Calculations on La12Ni6O25 [C222] with r2SCAN yield an incompressibility of 150 GPa. Calculations on Sc₅BSe₄ [I4/m, No. 87] with r2SCAN yield an incompressibility of 84 GPa. Calculations on InCo₂Y₂ [Immm, No. 71] with r2SCAN yield an incompressibility of 71 GPa. With r2SCAN, we obtain for Al₃Mn [P-6m2, No. 187] an incompressibility of 94 GPa. Calculations on Ni₁₂Co₁₇ [I-43m, No. 217] with r2SCAN yield an incompressibility of 206 GPa. Calculations on Mn2TiO6 [P-31m] with r2SCAN yield an incompressibility of 247 GPa. Calculations on HfSc₃Si₈ [Pmm2, No. 25] with r2SCAN yield an incompressibility of 102 GPa. Calculations on CaRh2Sn4 [Pnma] with r2SCAN yield an incompressibility of 97 GPa.